Simulation summary

r2SCAN run on HfTa6Mo2 (C2/m) finished: DOS(E_F) (with SOC) = 0.95 per eV per atom
r2SCAN run on TiCo4Pt (F-43m) finished: DOS(E_F) (with SOC) = 1.09 per eV per atom, E_coh with spin-orbit coupling = 5.00 eV per atom
r2SCAN+U run on Ba3PbFe2O9 (P-3m1) finished: DOS(E_F) (with SOC) = 0.14 per eV per atom
r2SCAN run on ScPtSi (Pnma) finished: DOS(E_F) (with SOC) = 0.36 per eV per atom, E_coh with spin-orbit coupling = 5.87 eV per atom
r2SCAN run on WFe2Ir (P4/mmm) finished: DOS(E_F) (with SOC) = 0.57 per eV per atom, E_coh with spin-orbit coupling = 5.82 eV per atom
r2SCAN run on Sc2CoAuC (P4/mmm) finished: DOS(E_F) (with SOC) = 0.41 per eV per atom
r2SCAN run on Rh2SnSb (P2_1/m) finished: DOS(E_F) (with SOC) = 0.18 per eV per atom
r2SCAN run on Hf2RhGe2 (P4/mbm) finished: DOS(E_F) (with SOC) = 0.41 per eV per atom
r2SCAN run on Co3AuAl4 (P4/mmm) finished: DOS(E_F) (with SOC) = 0.24 per eV per atom
r2SCAN run on Ta6VPt (Pm-3) finished: DOS(E_F) (with SOC) = 0.82 per eV per atom, E_coh with spin-orbit coupling = 7.13 eV per atom
r2SCAN run on SrPt3ZnB (P6/mmm) finished: DOS(E_F) (with SOC) = 0.30 per eV per atom
r2SCAN run on VWPt2 (Cmmm) finished: DOS(E_F) (with SOC) = 0.56 per eV per atom, E_coh with spin-orbit coupling = 6.04 eV per atom